Simulation summary

crystal & space group & case & method & remark & result \\
\hline
HgZn4S2Te3 & Cm & (010) surface, 6.2 Å film & HISS+SOC & - & calculated smallest direct gap 2.739 eV \\
Zn2InAl2 & - & (100) film, about 10 Å thick (on the ordered crystal's own axes), with Mg for the outermost In & DFT (r2SCAN) & - & work function 4.4 eV \\
1T-TaS2 & P-3m1 & Pb substituting for Ta, 1 in 18 & optB86b-vdW & doubtful: it includes the strain energy of another functional's geometry & substitution energy 3.8 eV \\
VInSe$_{2}$(11$\bar{2}$0) slab & P$\bar{6}$m2, #187 & 8.2 Å film & DFT (r2SCAN) & - & mean distance to the nearest neighbour 2.538 Å; distance between the film's outermost nuclei 7.322 Å; shortest distance between two atoms 2.330 Å \\
Fe$_{2}$Ti$_{4}$As$_{3}$(010) slab & Amm2, #38 & 11.1 Å film & r2SCAN+rVV10 & doubtful & net magnetic moment 0.4 μB/atom \\
Ga$_{2}$PdPtCa(100) slab & P4/nmm, #129 & 8.2 Å film & DFT (PBEsol) & - & work function 3.8 eV \\
Mg3N2 & P63/mmc & S substituting for N (5-fold site), 1 in 28 & DFT (PBEsol) & - & substitution energy 1.1 eV \\
Pt$_{3}$FeV$_{2}$(010) slab & Cmmm, #65 & 5.7 Å film & hybrid DFT (HSE06) & not the ground state & net magnetic moment 1.4 μB/atom \\
Ca2ZnTeO6 & R3 & In substituting for Ca (site 1 of 2), 1 in 6 & hybrid DFT (HSE06) & - & calculated widest gap near the Fermi level 2.597 eV; calculated gap between filled and empty levels 0.000 eV \\
Al$_{2}$CS & I$\bar{4}$2d, #122 & - & DD-RSH-CAM & - & calculated widest gap near the Fermi level 2.888 eV; calculated gap between filled and empty levels 2.888 eV \\
Ta$_{2}$Si & I4/mcm, #140 & rhenium substituting for silicon, 1 in 8 & MACE-MPA-0 (machine-learned potential) & - & substitution energy 1.5 eV \\
Au$_{2}$CsP(010) slab & Cmcm, #63 & 21.6 Å film & rev-vdW-DF2 & - & calculated band gap 0.9 eV \\
ScTiIrNi & F-43m & neutral Sc vacancy, 32-atom cell, from the pure elements & r2SCAN+rVV10 & - & formation energy 3.0 eV \\
PdCo$_{3}$Ti$_{4}$ & R$\bar{3}$m, #166 & neutral cobalt-on-palladium antisite defect, 32-atom cell & DFT (r2SCAN) & - & mean outward shift of the defect site's first shell of neighbours -0.039 Å; largest shift of a host atom 0.074 Å \\
SnMn$_{2}$S$_{4}$ & Cmmm, #65 & bromine substituting for sulfur (5-fold site), 1 in 16 & DFT (PBEsol) & - & density of states within about 0.4 eV of the Fermi level 0.161 states/eV per atom; net spin moment of the cell 0.000 μB; largest spin moment on one atom 4.135 μB \\
PdCoSb$_{2}$(10$\bar{1}$0) slab & P$\bar{3}$m1, #164 & 17.1 Å film & hybrid DFT (HSE06) & - & density of states within about 0.2 eV of the Fermi level 0.433 states/eV per atom \\